| crystal | symmetry | system | method | remark | result |
|---|---|---|---|---|---|
| cubic PtRh7 | Fm-3m | Zn_Pt defect, 1 out of 4 | hybrid DFT (HSE06) | - | substitution energy -0.57 eV |
| tetragonal Ir3La2MnP4 | P-4m2 | Mo_Mn defect, 1 out of 4 | DFT (r2SCAN) | doubtful: the result may have an error that comes from the set-up or the analysis | mean distance from the doped site to its 4 nearest neighbours 2.432 Å |
| Fr2WOCl5 | I4mm | (100) surface, 3.6 Å film | HISS | - | theoretical band gap 0.00 eV |
| trigonal Al7Zn2 | P-31m | - | MACE-MPA-0 (machine-learned potential) | - | volume 16.3 Å³ per atom |
| monoclinic Cd4Mg2SSe5 | Pm | neutral V_Se defect (site 5 of 5), 48-atom supercell | r2SCAN0 | doubtful: the step to a band edge, which was taken from another method's bands, may not hold here | theoretical widest gap near the Fermi level 3.011 eV; theoretical gap between filled and empty levels 3.011 eV |
| hexagonal AgLi4Lu | P6/mmm | - | DFT (r2SCAN) | - | energy of formation 0.02 eV per atom |
| Ru2CoAl2 | I4/mmm | (001) surface, 14.0 Å film | HISS | - | theoretical band gap 0.00 eV |
| rhombohedral ordered Ge0.125Si0.875 | R-3m | As_Si defect (next to 6 Si), 1 out of 28 | DFT (r2SCAN) | - | lattice constant a 4.900 Å; lattice constant c 25.04 Å; mean distance from the doped site to its 6 nearest neighbours 2.542 Å; change in volume per atom 0.637 % |
| cubic Sc4Sn3 | I-43d | neutral V_Sc defect, supercell of 28 atoms, under tin-rich conditions | DFT (r2SCAN) | - | defect formation energy 1.40 eV |
| Ti2TaCu6 | P6/mmm | (10-10) surface, 12.6 Å film | DFT (r2SCAN) | - | mean distance to the nearest neighbour 2.475 Å; distance between the film's outermost nuclei 10.59 Å; shortest distance between two atoms 2.408 Å |
| NaCr5Se8 | C2/m | neutral Se vacancy (site 1 of 4), 28-atom cell | hybrid DFT (HSE06) | - | theoretical widest gap near the Fermi level 0.212 eV; theoretical gap between filled and empty levels 0.054 eV; net spin moment of the cell 32 μB; largest spin moment on one atom 3.528 μB |
| tetragonal AlPdRhZn | P4mm | - | DFT (PBEsol) | without LO-TO splitting | top optical phonon 332 cm⁻¹ |
| Ba2Pt3ZnSi4 | C222 | Sr substituting for Ba, 1 in 6 | r2SCAN+SOC | doubtful: it includes the strain energy of another functional's geometry | substitution energy -0.46 eV |
| tetragonal BaGaMg | P4/nmm | - | DFT (PBEsol) | - | density of states within about 0.4 eV of the Fermi level 0.759 states/eV per atom |
| YPd2ZnGa2 | P-3m1 | (11-20) surface, 4.3 Å film | DFT (r2SCAN) | - | work function 4.41 eV |
| monoclinic ordered Sn0.6Ge0.4 | Cm | - | DFT-LDA | - | density of states within about 0.4 eV of the Fermi level 0.106 states/eV per atom |
| trigonal Cu2F8Ti | P-3m1 | - | PBEsol+DMFT | - | largest lasting moment of a d shell in the paramagnet 0.982 μB; largest instantaneous moment of a d shell 0.995 μB |
| Cr4FeIr4 | Imm2 | - | MACE-MPA-0 (machine-learned potential) | - | volume 13.1 Å³ per atom |
| tetragonal HgTe3Zn2 | I-4m2 | (100) surface, 6.6 Å thick | DFT (PBEsol) | - | electron affinity 3.76 eV |
| rhombohedral N3OZr6 | R3 | - | MS1 | - | density of states within about 0.4 eV of the Fermi level 0.404 states/eV per atom |
| hexagonal CaPt4Sn2Y | P-6m2 | - | LAK | - | density of states within about 0.4 eV of the Fermi level 0.449 states/eV per atom |
| monoclinic AsGePZn | Cc | Te_P defect, 1 out of 8 | MGGAC | - | theoretical widest gap near the Fermi level 1.608 eV; theoretical gap between filled and empty levels 0.000 eV |
| monoclinic Ge2Si | C2 | (100) surface, H-passivated thin film, t = 8.3 Å | WC | - | ionization potential 5.06 eV |
| Ba4PdSeI2 | P2/m | neutral Se-on-I antisite (site 1 of 2), 32-atom cell, from the pure elements | DFT (r2SCAN) | - | defect formation energy -1.01 eV |